{"compound": "FeAl", "space_group": "Imma", "system": "at 6 GPa", "method": "r²SCAN+SOC", "remark": "doubtful: the cells may differ in a second way, such as a distortion that only some of them made, so their differences needn't come from the stated change", "magnetic moment per atom [μB/atom]": 1.04}
{"compound": "Sc3In2GaN6", "space_group": "P3m1", "system": "+2.25% shear strain between [1-100] and [0001]", "method": "PBEsol", "remark": "without LO-TO splitting", "highest Γ-point phonon frequency [cm-1]": 663}
{"compound": "Na2Pd3O4", "space_group": "Immm", "system": "+2% uniaxial deformation along [001], cell otherwise fixed", "method": "HSE06", "lowest zone-center optical phonon frequency (negative if imaginary) [cm-1]": 71.51}
{"compound": "Li2CdZnP2", "space_group": "R3m", "method": "HSE06", "calculated minimum direct energy gap [eV]": 1.839}
{"compound": "Fr2RbBiH5F", "space_group": "I4mm", "method": "HSE06", "average volume per atom [Å3/atom]": 24.9}
{"compound": "ZnZr", "space_group": "P-3m1", "method": "r2SCAN", "DOS within ~0.2 eV of EF [states/eV per atom]": 0.755, "average electron speed at the Fermi level [10⁵ m/s]": 3.426, "orientationally averaged unscreened plasma frequency [eV]": 4.068, "in-plane Drude plasma frequency [eV]": 4.466, "Drude ħω_p (c-axis component) [eV]": 3.124, "orientation-averaged ρλ product [10⁻¹⁶ Ω m²]": 12.95}
{"compound": "RuPdP", "space_group": "F-43m", "method": "LDA", "formation energy from the elements [eV atom⁻¹]": -0.52}
{"compound": "MnPtH6", "space_group": "R-3", "method": "HSE06", "formation energy from the elements [eV atom⁻¹]": -0.07}
{"compound": "Sb2SO6", "space_group": "C2/c", "system": "-1.5% biaxial strain in the (010) plane", "method": "PBEsol", "average volume per atom [Å3/atom]": 13.2}
{"compound": "ordered Ti1.5Hf0.5Cu", "space_group": "P4/mmm", "system": "constrained to the Sc3HfCu2 lattice", "method": "PBEsol+DMFT", "maximum PM-phase persistent d-shell moment [μ_B]": 0.893, "largest instantaneous d-shell moment m_inst [μ_B]": 1.843, "quasiparticle mass enhancement": 1.590}
{"compound": "ZnCd4S3Te2", "space_group": "P1", "method": "r2SCAN", "calculated band gap Eg [eV]": 1.29}
{"compound": "Be2Sn2P3As", "space_group": "C2", "system": "+2.4% biaxial strain in (001), no Poisson relaxation", "method": "r2SCAN", "remark": "without LO-TO splitting", "highest Γ-point phonon frequency [cm-1]": 509}